DFT results

formula & system & functional & remark & adiabatic IE [eV] \\
\hline
gaseous CHCl3 & name: trichloromethane & ωB97M-V//ωB97X-D3(BJ) & may be wrong, to judge by measurements & 11.07 \\
gaseous SeMe(iPr) & name: isopropyl(methyl)selenium & B2GP-PLYP-D3(BJ)//ωB97X-D3(BJ) & not checked against measurements & 8.00 \\